First-principles data

Rh3SbTe2 [Cmcm] by r²SCAN+rVV10 → magnetization M 0.00 Bohr magnetons per atom